First-principles data

Calculations on rhombohedral ordered CdS0.5Se0.5 (#166) with TPSS yield an E_f of -0.52 eV per atom.
Calculations on tetragonal FeNO2Sr (#123) with AM05 yield an E_f of -1.41 eV per atom.